Simulation summary

crystal & symmetry & system & theory & remark & result \\
\hline
Zr$_3$CoGe$_2$ (1 0 0) surface & Pnma & 10.6 Å film & HSE06 & - & density of states within about 0.2 eV of the Fermi level 0.473 states/eV per atom \\
TiPd$_2$ & - & (001)-cut slab, about 9 Å thick, with Pt for the outermost Pd & HSE06 & - & density of states within about 0.2 eV of the Fermi level 0.919 states/eV per atom \\
Fe$_2$Co$_3$ & - & (0001)-cut slab, about 8 Å thick ({111} on the underlying cubic axes), with Pd for the outermost Co & LDA & - & density of states within about 0.2 eV of the Fermi level 0.964 states/eV per atom; spin polarisation near the Fermi level -73.54 %; largest spin moment on one atom 2.772 μB \\
Au2SnBi & Pmmn & (100) surface, 4.4 Å film & r²SCAN & - & density of states within about 0.2 eV of the Fermi level 0.406 states/eV per atom \\
BaAu4As2 & C2/m & (100) surface, 8.0 Å film & r²SCAN & - & density of states within about 0.2 eV of the Fermi level 0.191 states/eV per atom \\
Hf$_5$N$_4$ (1 0 0) surface & I4/m & 14.2 Å film & r²SCAN & - & density of states within about 0.2 eV of the Fermi level 0.446 states/eV per atom \\
Ir5Pt & P4/mmm & (110) surface, 7.7 Å film & WC & doubtful & density of states within about 0.2 eV of the Fermi level 1.430 states/eV per atom \\
SrNi$_2$Ge$_2$ (1 0 1) surface & I4/mmm & 7.6 Å film & r²SCAN+rVV10 & - & density of states within about 0.2 eV of the Fermi level 0.566 states/eV per atom \\
SrNi4P2 & Cmmm & (100) surface, 9.7 Å film & r²SCAN+rVV10 & - & density of states within about 0.2 eV of the Fermi level 0.705 states/eV per atom \\
ScHfNi & - & (001)-cut slab, about 8 Å thick (on the ordered crystal's own axes), with Lu for the outermost Sc & TASK & doubtful: the average over energy may be far from the value at the Fermi level itself, and can even change the other way & density of states within about 0.2 eV of the Fermi level 0.926 states/eV per atom \\
CaAu2GaAl & I-4m2 & (100) surface, 8.3 Å film & HSE06 & - & density of states within about 0.2 eV of the Fermi level 0.454 states/eV per atom \\
Ti$_3$Au$_5$ & P4/mmm & - & PBEsol+SOC & - & density of states within about 0.2 eV of the Fermi level 0.892 states/eV per atom; largest spin moment on one atom 0.254 μB; largest orbital moment on one atom, in size 0.008 μB \\
ZrTi$_4$Ir (0 1 0) surface & C2/m & 9.0 Å film & HSE06 & - & density of states within about 0.2 eV of the Fermi level 0.669 states/eV per atom \\
ZrPd$_2$Zn$_2$ (1 0 1) surface & P4/mbm & 10.6 Å film & r²SCAN+SOC & - & density of states within about 0.2 eV of the Fermi level 0.562 states/eV per atom \\
YSc$_2$Pd$_3$ (1 1 0) surface & P4/mmm & 7.1 Å film & r²SCAN+D3(BJ) & - & density of states within about 0.2 eV of the Fermi level 0.654 states/eV per atom \\
Sc$_4$Pt$_2$CuZn & - & (11$\bar{2}$0)-cut slab, about 9 Å thick ({110} on the underlying cubic axes) & WC & - & density of states within about 0.2 eV of the Fermi level 0.869 states/eV per atom \\
Ta$_6$Mo (10$\bar{1}$1) surface & R$\bar{3}$ & 8.2 Å film & HISS & - & density of states within about 0.2 eV of the Fermi level 0.789 states/eV per atom \\
CaLaNiCu (0 1 0) surface & Amm2 & 7.9 Å film & PBEsol & - & density of states within about 0.2 eV of the Fermi level 0.919 states/eV per atom \\
Mg$_4$ZrZn$_5$ (1 1 0) surface & P4/mmm & 9.1 Å film & LDA (VWN) & - & density of states within about 0.2 eV of the Fermi level 0.470 states/eV per atom \\
Y$_2$Sc$_2$CSb$_2$ (1 0 0) surface & I4/mmm & 6.7 Å film & HSE06 & - & density of states within about 0.2 eV of the Fermi level 0.477 states/eV per atom \\
IrRhZnSn & - & (110) film, about 9 Å thick, with Pt for the outermost Ir & HSE06 & - & density of states within about 0.2 eV of the Fermi level 0.206 states/eV per atom \\
IrRh$_2$Co$_4$ & C2/m & - & PBEsol & - & density of states within about 0.2 eV of the Fermi level 1.411 states/eV per atom; spin polarisation near the Fermi level -16.67 %; shear modulus (Hill average) 119.7 GPa; Young's modulus (Hill average) 308.4 GPa; largest spin moment on one atom 1.689 μB; Poisson's ratio (Hill average) 0.288 \\
Sc3Zn2Ga & P4/mmm & (110) surface, 7.0 Å film & PBEsol & - & density of states within about 0.2 eV of the Fermi level 0.964 states/eV per atom \\
Nb$_6$Cr$_7$ (10$\bar{1}$1) surface & R$\bar{3}$m & 12.5 Å film & r²SCAN & - & density of states within about 0.2 eV of the Fermi level 1.048 states/eV per atom \\